DFT results

Compound	Symmetry	Method	Remark	Result
HgNbSe$_{3}$ (mercury niobium selenide)	P2$_{1}$	r2SCAN+rVV10	-	highest magnetic moment on any atom 0.51 μB; volume magnetization μ$_{0M}$ 0.00 T; magnetic energy difference ΔE = E$_{other}$ − E$_{FM}$ (lowest-energy other order) -9 meV per magnetic atom
intermetallic Co$_{3}$Zn	Pm-3m	DFT (r2SCAN)	-	highest magnetic moment on any atom 1.87 μB; volume magnetization μ$_{0M}$ 1.34 T; spin polarization ratio at the Fermi energy (absolute value) 67 %; magnetic energy difference ΔE = E$_{other}$ − E$_{FM}$ (lowest-energy other order) 107 meV per magnetic atom
LaNiO$_{2}$ (lanthanum nickel oxide)	C2/m	r2SCANh	-	highest magnetic moment on any atom 0.92 μB; volume magnetization μ$_{0M}$ 0.00 T; magnetic energy difference ΔE = E$_{other}$ − E$_{FM}$ (lowest-energy other order) -4 meV per magnetic atom
CuCr$_{4}$VS$_{8}$ (copper chromium vanadium sulfide)	P3m1	DFT (r2SCAN)	-	highest magnetic moment on any atom 2.71 μB; volume magnetization μ$_{0M}$ 0.00 T; magnetic energy difference ΔE = E$_{other}$ − E$_{FM}$ (lowest-energy other order) -4 meV per magnetic atom
NiScAlS$_{4}$ (nickel scandium aluminum sulfide)	Imma	r2SCAN+rVV10	-	highest magnetic moment on any atom 1.40 μB; volume magnetization μ$_{0M}$ 0.00 T; magnetic energy difference ΔE = E$_{other}$ − E$_{FM}$ (lowest-energy other order) -120 meV per magnetic atom
CuSiO3	Cmcm	r2SCAN+U	-	highest magnetic moment on any atom 0.72 μB; volume magnetization μ$_{0M}$ 0.00 T; magnetic energy difference ΔE = E$_{other}$ − E$_{FM}$ (lowest-energy other order) -2 meV per magnetic atom
Na$_{2}$OsF$_{7}$ (sodium osmium fluoride)	P-1	r2SCAN+rVV10	the magnetic order is undecided	highest magnetic moment on any atom 1.42 μB; volume magnetization μ$_{0M}$ 0.08 T; magnetic energy difference ΔE = E$_{other}$ − E$_{FM}$ (lowest-energy other order) 0.0 meV per magnetic atom
CoNi8	Cmcm	DFT (r2SCAN)	-	highest magnetic moment on any atom 2.05 μB; volume magnetization μ$_{0M}$ 0.94 T; spin polarization ratio at the Fermi energy (absolute value) 74 %; magnetic energy difference ΔE = E$_{other}$ − E$_{FM}$ (lowest-energy other order) 28 meV per magnetic atom
TiGeMoO$_{6}$	Pna2$_{1}$	r2SCAN+U	-	highest magnetic moment on any atom 1.07 μB; volume magnetization μ$_{0M}$ 0.00 T; magnetic energy difference ΔE = E$_{other}$ − E$_{FM}$ (lowest-energy other order) -75 meV per magnetic atom
intermetallic CrRu$_{4}$Ga$_{2}$Al	P4/mmm	DFT (r2SCAN)	the magnetic order is undecided	highest magnetic moment on any atom 2.15 μB; volume magnetization μ$_{0M}$ 0.12 T; spin polarization ratio at the Fermi energy (absolute value) 55 %; magnetic energy difference ΔE = E$_{other}$ − E$_{FM}$ (lowest-energy other order) 1 meV per magnetic atom
intermetallic FeNi$_{2}$Au	P4/mmm	DFT (r2SCAN)	-	highest magnetic moment on any atom 3.35 μB; volume magnetization μ$_{0M}$ 1.09 T; spin polarization ratio at the Fermi energy (absolute value) 61 %; magnetic energy difference ΔE = E$_{other}$ − E$_{FM}$ (lowest-energy other order) 28 meV per magnetic atom
Sn$_{2}$Nb$_{2}$O$_{5}$ (tin niobium oxide)	C2/m	r2SCAN+rVV10	the magnetic order is undecided	highest magnetic moment on any atom 0.32 μB; volume magnetization μ$_{0M}$ 0.01 T; spin polarization ratio at the Fermi energy (absolute value) 14 %; magnetic energy difference ΔE = E$_{other}$ − E$_{FM}$ (lowest-energy other order) 0.0 meV per magnetic atom